Calculated properties

Calculations on LiPdInF$_6$ in P4$_2$nm with r2SCAN yield a density of states effective mass for electrons of 33 mₑ, a conduction band effective density of states N$_c$ at 300 K of 4.8e+21 per cm³, a ΔE to next CB (same spin) of 0.00 eV, an effective mass of holes of 28 mₑ, a m$_{dh}$* of 19 mₑ and an effective density of states for holes at T = 300 K of 2e+21 per cm³.
Calculations on Pb(HF$_2$)F$_3$ in C2/c with r2SCAN+rVV10 shifted to the HSE06 gap yield a direct-transition absorption onset at α = 1 × 10⁴ cm⁻¹ of 4.57 eV, a computed blueshift of the absorption onset from the bandgap of 0.24 eV, a direct-transition absorption onset at α = 10 × 10⁴ cm⁻¹ of 5.18 eV, an α$_{direct}$ at λ = 589 nm of 0.00 per μm and a photovoltaic efficiency limit of a 0.5 μm film from direct optical transitions of 0.0 %.
Calculations on K$_2$Ti$_2$Se$_5$ in C2/c with HSE06 yield a computed smallest direct gap of 1.90 eV and a computed band gap including spin-orbit coupling of 1.70 eV.
Calculations on TiTa$_{14}$Cr in Cmmm with r2SCAN yield a nearest-neighbour Ta–Cr distance of 2.79 Å, a distance between nearest tantalum atoms of 2.82 Å and a nearest-neighbour Ti–Ta distance of 2.82 Å.
With r2SCAN, we obtain for Ti$_2$Rh$_3$Ir$_3$ in Pm an imaginary part of the interband dielectric function at 3 eV of 36 and an imaginary part of the interband dielectric function at 5 eV of 8.3.
Calculations on Sc$_3$PdGe$_3$ in C2/m with r2SCAN yield an imaginary part of the interband dielectric function at 0.5 eV of 55, an imaginary part of the interband dielectric function at 0.75 eV of 41, an imaginary part of the interband dielectric function at 1 eV of 32, an imaginary part of the interband dielectric function at 1.25 eV of 15, an imaginary part of the interband dielectric function at 1.5 eV of 15 and an imaginary part of the interband dielectric function at 2 eV of 17.
With r2SCAN+rVV10, we obtain for C$_8$H$_{12}$CuN$_6$O$_4$ in P$\bar{1}$ an average net Bader charge per Cu atom of 1.14 e, an average net Bader charge per C atom of 0.55 e, an average net Bader charge per O atom of -0.62 e, an average net Bader charge per N atom of -0.71 e and an average net Bader charge per H atom of 0.10 e.
With r2SCAN+rVV10, we obtain for Sr4Bi2Sb in I-42d a Re(ε) at 633 nm of 8.9 and an imaginary part of the dielectric function at 633 nm of 0.28.